When a two-dimensional structure of GeSSe is calculated with HSE (remark: doubtful), the electron affinity is 3.68 eV.
When the (110) surface of HgSb2 (I41/amd) (4.1 Å film) is calculated with DFT-LDA (remark: doubtful: it includes the strain energy of another functional's geometry), the surface energy is 0.35 J/m².
When a neutral vacant Sc site in Sc3NiGa3Si2 (P31m) (27-atom cell) is calculated with r²SCAN, the mean outward shift of the defect site's first shell of neighbours is -0.034 Å and the largest shift of a host atom is 0.072 Å.
We ran r²SCAN on neutral antisite Ir on the Al sublattice in LiNbIrAl (F-43m) (32-atom cell) and found that its mean outward shift of the defect site's first shell of neighbours is 0.036 Å and its largest shift of a host atom is 0.070 Å.
When the (100) surface of SrPdAuAs2 (P4/nmm) (8.9 Å film) is calculated with vdW-DF3-opt1 (remark: doubtful: it includes the strain energy of another functional's geometry), the surface energy is 0.88 J/m².
We ran HSE on VGe2 (P6_222) and found that its calculated band gap is 0.00 eV.
When MgAlInTe4 (Ama2) is calculated with MGGAC (remark: doubtful), the electron effective mass is 0.45 electron masses.
When Re on the Mn site in Mn3Al10 (P6_3/mmc) (1 in 6) is calculated with GGA-PBEsol, the substitution energy is 0.15 eV.